Simulation summary

Formula	Symmetry	lab value	Functional	Result
rock-salt calcium sulphide	No. 225	a = 5.68 Å (cF8), density = 2.59 g/cm³ (oldhamite, calculated from X-ray cell)	PBEsol	lattice constant a 5.642 Å; calculated density 2.668 g/cm^3; mean NN distance 2.821 Å
tetragonal Ti3NbCN3	No. 99	-	PBEsol	elastic stiffness coefficient c33 682.9 GPa; elastic stiffness coefficient c44 163.5 GPa; Poisson's ratio νH in the Hill approximation 0.232; longitudinal acoustic velocity (polycrystalline average) 9.555 km/s; transverse acoustic velocity vT in polycrystalline form 5.648 km/s; Debye characteristic temperature from elastic data 871.3 K